crystal & case & functional & remark & result \\
\hline
amorphous phase of In-Ga-Zn-O with 2:1:1 cation stoichiometry & O atom (neighbours Zn at 2.03 Å (which has 5 O), In at 2.08 Å (6 O), Zn at 2.08 Å (4 O), In at 2.10 Å (4 O); 3.17 Å from the defect) at an O vacancy holding one H (charge -1; as H on metal; the missing O was bonded to 1 In, 1 Ga and 1 Zn; nearest metals Ga at 1.5 Å, In at 1.9 Å, Zn at 2.4 Å, Ga at 3.4 Å and Ga at 3.6 Å) & r2SCAN ΔSCF & not checked against measurements; a learned potential made the glass; it may ionize in a larger cell; metals trap two of the electrons, and in HSE06 such forms are almost never as stable as charge +1; without the cell's charged background, about 0.2 eV higher per unit of positive charge & ΔBE(O 1s) relative to the O mean in the defect-free film 0.17 eV \\
bare Al(111) & Si atom (in Cl5Si2; bonded to 3 Cl and Si) of reacted Si2Cl6 (split into Cl5Si2 (on Al) and Cl (on Al)), coverage 0.91 per nm² & RPBE ΔSCF on r2SCAN+rVV10 geometries & its lab check passed, but had no case like this; other products may be lower; a charge-transfer final state, so the main line may lie higher & Si 2p3/2 binding energy (referenced to the Fermi level, calibrated to one measured line) 102.22 eV \\
α-Al$_{2}$O$_{3}$ & Os substitutional on Al (Os$_{Al}$), charge -2, spin 1/2, about C1 symmetry, nucleus: Os with 6 O at 2.08 to 2.39 Å, part of the defect and with the most spin & PBEsol on HSE06 geometries & transition-metal guests' couplings missed their lab check; this charge is never the stable one; much of the isotropic part may be the PAW potential's error; the PAW potential made test molecules' isotropic parts too large; the orbital term is left out, and may be large; the isotropic part lacks core polarization & isotropic hyperfine interaction constant for the osmium-189 nucleus 975 MHz \\
dried amorphous SiO$_{2}$ substrate with exposed, strained silicon sites and 1.4 × 10¹⁴ free OH groups per cm² & surface Si atom (bonded to 4 O, and to N of the adsorbate; 1.4 Å below the adsorbate-free surface's top heavy atom) beside intact adsorbed Sn(NMe2)4, 0.69 nm⁻² coverage & r2SCAN on r2SCAN+rVV10 geometries & one small patch, and a learned potential made the glass; the surface is metastable, as it has a lower form & ground-state partial charge on Si from Bader analysis 3.20 e; Si Bader charge (core-hole state, incl. hole charge) 3.23 e \\